First-principles data

MgAlIn2 in I-4m2
functional: HSE06
volume: 22.4 Å³ per atom

rhombohedral Au2In2PdSb in R3m
functional: HSE03
theoretical band gap: 0.00 eV

cubic HfPdCu4 in F-43m
functional: MACE-MPA-0 (machine-learned potential)
formation energy: -0.31 eV atom⁻¹

rhombohedral Ca2Co3Au in R-3m, -2% biaxial strain in the (10-10) plane
functional: r2SCAN
frequency of the lowest Γ-point optical mode (negative values denote imaginary frequencies): 116.3 cm⁻¹

trigonal ScInAlN3 in P3m1
functional: r2SCAN
remark: without LO-TO splitting
ω_max(Γ): 683 cm⁻¹

cubic VMn2Al in Fm-3m
functional: AM05
remark: doubtful
formation energy: -0.32 eV atom⁻¹

tetragonal AuZn2Al in I-4m2
functional: r2SCAN+SOC
density of states within about 0.2 eV of the Fermi energy: 0.341 states/eV per atom
mean magnitude of the group velocity on the Fermi surface: 9.871 10⁵ m/s

tetragonal ordered Ga0.75Al0.25N in I-42m, +1.2% biaxial strain in the (001) plane
functional: PET-MAD-S 1.6 (machine-learned potential)
strain energy: 2.691 meV per atom
average in-plane stress (tensile positive): 3.184 GPa